Computed values

1. tetragonal K2HfMo2O9 (potassium hafnium molybdenum oxide) in P4_2/m: r2SCAN+U+rVV10 calculated direct band gap 3.83 eV
2. cubic Ta3Re3N (tantalum rhenium nitride) in Fd-3m: DFT-r2SCAN total magnetic moment per atom 0.0 Bohr magnetons per atom
3. rhombohedral Al6RbSi2F27 in R32: DFT-r2SCAN average volume per atom 12 Å^3/atom
4. monoclinic CaGa4Ge2 (calcium gallium germanide) in C2, nonmagnetic calculation: DFT-r2SCAN formation energy per atom -0.2 eV/atom
5. MgSiP2 in Pna21: r2SCAN+rVV10 total magnetic moment per atom 0.0 Bohr magnetons per atom
6. orthorhombic CdCoO3 (cadmium cobalt oxide) in Pnma: DFT-r2SCAN formation energy per atom -1.1 eV/atom
7. orthorhombic ordered Cs0.5Rb0.5BaHfTaO6 in Amm2: DFT-r2SCAN formation energy per atom -3.2 eV/atom
8. orthorhombic Ta3Be2Si (tantalum beryllium silicide) in Cmcm: DFT (LDA) formation energy per atom -0.5 eV/atom
9. Mn3Al2B2 in Cmmm: DFT-r2SCAN calculated band gap 0.0 eV
10. tetragonal Mg10Sb2Te7 in I-4m2: r2SCAN+rVV10 shear modulus 15 GPa, Young modulus 41 GPa
11. monoclinic PbZr2O6 (lead zirconium oxide) in P2_1/c, (31-1) slab, on: anion: DFT-r2SCAN energy of adsorption E_ad of H bound to an anion -2.04 eV
12. tetragonal NaCaReO5 (sodium calcium rhenium oxide) in P4/nmm: DFT-r2SCAN bulk modulus B 52 GPa